Calculations on MgAu14Ge in Amm2 with DFT (r2SCAN) yield an average atomic basin volume of magnesium from Bader analysis of 5.6 Å3, an average atomic basin volume of gold from Bader analysis of 18.5 Å3 and an average atomic basin volume of germanium from Bader analysis of 16.5 Å3. Calculations on Fe6AlSn in P4/mmm with DFT (r2SCAN) yield an average atomic basin volume of iron from Bader analysis of 13.2 Å3, an average atomic basin volume of aluminum from Bader analysis of 7.5 Å3 and an average atomic basin volume of tin from Bader analysis of 17.4 Å3. With DFT (r2SCAN), we obtain for MnAsSe in P21/c an average atomic basin volume of manganese from Bader analysis of 12.3 Å3, an average atomic basin volume of arsenic from Bader analysis of 24.2 Å3 and an average atomic basin volume of selenium from Bader analysis of 26.3 Å3. Calculations on HfNiZn2 in Cmcm with DFT (r2SCAN) yield an average atomic basin volume of hafnium from Bader analysis of 14.4 Å3, an average atomic basin volume of nickel from Bader analysis of 15.4 Å3 and an average atomic basin volume of zinc from Bader analysis of 15.0 Å3. With DFT (r2SCAN), we obtain for CuAu6Ge in I4/mmm an average atomic basin volume of copper from Bader analysis of 11.3 Å3, an average atomic basin volume of gold from Bader analysis of 18.1 Å3 and an average atomic basin volume of germanium from Bader analysis of 14.0 Å3. Calculations on Y5Sc3 in Cmmm with DFT (r2SCAN) yield an average atomic basin volume of yttrium from Bader analysis of 29.0 Å3 and an average atomic basin volume of scandium from Bader analysis of 33.5 Å3. With r2SCAN+U, we obtain for CuAl2O4 in Cm an average atomic basin volume of copper from Bader analysis of 9.7 Å3, an average atomic basin volume of aluminum from Bader analysis of 3.3 Å3 and an average atomic basin volume of oxygen from Bader analysis of 12.4 Å3. Calculations on BaLaIn6 in Pmm2 with DFT (r2SCAN) yield an average atomic basin volume of barium from Bader analysis of 28.4 Å3, an average atomic basin volume of lanthanum from Bader analysis of 26.8 Å3 and an average atomic basin volume of indium from Bader analysis of 30.0 Å3. With DFT (r2SCAN), we obtain for K2MnH5 in P4/mmm an average atomic basin volume of potassium from Bader analysis of 21.7 Å3, an average atomic basin volume of manganese from Bader analysis of 11.8 Å3 and an average atomic basin volume of hydrogen from Bader analysis of 12.6 Å3. With DFT (r2SCAN), we obtain for MnAuZn2 in Fm-3m an average atomic basin volume of manganese from Bader analysis of 12.4 Å3, an average atomic basin volume of gold from Bader analysis of 21.4 Å3 and an average atomic basin volume of zinc from Bader analysis of 12.9 Å3. Calculations on SrCa8As6 in R-3 with r2SCAN+rVV10 yield an average atomic basin volume of strontium from Bader analysis of 20.5 Å3, an average atomic basin volume of calcium from Bader analysis of 15.7 Å3 and an average atomic basin volume of arsenic from Bader analysis of 47.6 Å3. With r2SCAN+rVV10, we obtain for In5Bi2 in C2/m an average atomic basin volume of indium from Bader analysis of 26.1 Å3 and an average atomic basin volume of bismuth from Bader analysis of 33.4 Å3.